Calculated properties

Formula  Space group  Case  measured  Theory  Remark  Result
Rh2PtGa  I4/mcm  -  -  DFT-r2SCAN  -  magnetization M 0.00 μ_B/atom
ZrBe2Si2  P4/mmm  no spin  -  DFT-r2SCAN  -  volume per atom 13.5 Å³ per atom
potassium palladium arsenide (K2PdAs2)  #63  -  -  HSEsol  -  volume per atom 27.6 Å³ per atom
MnS  I4/mmm  -  MnS (amorphous): formation enthalpy -1.11 eV/atom (298 K, precipitated, pink)  DFT-r2SCAN  -  E_f -1.00 eV atom⁻¹
Al3BO6  #31  -  -  r²SCAN+U  -  E_f -3.18 eV atom⁻¹
Sr2CuIrO6  I4/m  -  -  DFT-HSE06  -  Eg^HSE06 1.77 eV
Cs4K12Ba  P-6m2  -  -  DFT-r2SCAN  -  crystallographic density Dx 1.25 g/cc; cohesive energy per atom 0.81 eV atom⁻¹
cesium hafnium telluride (Cs2HfTe3)  #15  -  -  DFT-PBE  -  crystallographic density Dx 4.91 g/cc; formation energy with respect to competing phases -105 meV per atom; cohesive energy per atom 3.55 eV atom⁻¹
Tl2CuMnFeS4  #93  -  -  a study of an altermagnet's splitting in HSE06 (with r²SCAN+rVV10's k-mesh correction)  from a coarse k-mesh  mean AM spin splitting at the HSE06 level 0.055 eV
K2MnCl3  C2/m  -  -  r²SCAN+U+rVV10  -  E_f -1.72 eV atom⁻¹
ScBe4C2N  P-3m1  -  -  DFT-r2SCAN  -  E_f -0.40 eV atom⁻¹
chromium uranium oxide (Cr2UO6)  #162  -  -  r²SCAN+U  -  largest local moment 2.36 μ_B; magnetization 0.00 T; FM stabilisation energy against the most favourable competing order -37 meV per magnetic atom
iron vanadium oxide (Fe3V2O8)  #12  -  -  DFT-r2SCAN  -  magnetization M 0.92 μ_B/atom
rubidium radium tantalum oxide (RbRa2Ta3O10)  #38  -  -  r²SCANh  -  magnetization M 0.00 μ_B/atom
Sc2GeF8  #35  -  -  r²SCAN+rVV10  -  crystallographic density Dx 2.97 g/cc; cohesive energy per atom 5.46 eV atom⁻¹
MgSc2SiO6  #146  -  -  DFT-r2SCAN  -  calculated bandgap energy 5.17 eV
europium(II) phosphate (Eu3(PO4)2)  #166  -  -  DFT-PBEsol  -  Hubbard-I f-to-conduction-band excitation energy 2.9 eV
Mo3Se2I2  P1  no spin  -  DFT-r2SCAN  -  crystallographic density Dx 6.62 g/cc; cohesive energy per atom 4.00 eV atom⁻¹
RaNi2GeP  P4/nmm  -  -  DFT-r2SCAN  -  crystallographic density Dx 7.32 g/cc; formation energy with respect to competing phases 54 meV per atom; cohesive energy per atom 4.20 eV atom⁻¹; total density of states (TDOS) at EF 0.68 per eV per atom
lanthanum hafnium antimonide (La3HfSb5)  #193  treated as non-magnetic  -  r²SCAN+rVV10  -  crystallographic density Dx 7.85 g/cc; cohesive energy per atom 4.92 eV atom⁻¹; total density of states (TDOS) at EF 0.304 per eV per atom
Tl2Sr(SeO4)2  #166  -  -  DFT-r2SCAN  -  calculated bandgap energy 4.24 eV
MgZn2BeTe4  I-4  -  -  r²SCAN+rVV10  -  magnetization M 0.00 μ_B/atom
chromium vanadium oxide (CrV2O5)  #9  -  -  r²SCAN+U  -  largest local moment 2.43 μ_B; magnetization 0.86 T; FM stabilisation energy against the most favourable competing order 5 meV per magnetic atom
neptunium palladium silicide (NpPd2Si2)  #139  -  -  DFT-r2SCAN  -  crystallographic density Dx 9.66 g/cc; formation energy with respect to competing phases -67 meV per atom; cohesive energy per atom 5.22 eV atom⁻¹; total density of states (TDOS) at EF 0.56 per eV per atom
lanthanum diantimonide (LaSb2)  #64  -  -  DFT-PBE  -  magnetization M 0.00 μ_B/atom
cesium strontium sulfide (Cs34Sr7S24)  #1  -  -  DFT-HSE06  -  calculated smallest direct band-gap energy Eg,dir 2.95 eV
Zn2Al intermetallic  #164  -  -  DFT-r2SCAN  -  B0 89 GPa
LiSiBO4  R3  -  -  DFT-r2SCAN  -  crystallographic density Dx 2.82 g/cc; formation energy with respect to competing phases 28 meV per atom; cohesive energy per atom 6.14 eV atom⁻¹
NaMgP  P-62m  -  -  r²SCAN+rVV10  -  calculated bandgap energy 0.78 eV
RbBaInThTe5  Cmc21  -  -  r²SCAN+rVV10  -  crystallographic density Dx 5.84 g/cc; cohesive energy per atom 4.05 eV atom⁻¹
Sr3Sn4O5Se6  #8  -  -  DFT-r2SCAN  -  crystallographic density Dx 4.42 g/cc; formation energy with respect to competing phases 151 meV per atom; cohesive energy per atom 4.18 eV atom⁻¹
Be9BO9N  #156  -  -  DFT-r2SCAN  -  E_f -2.78 eV atom⁻¹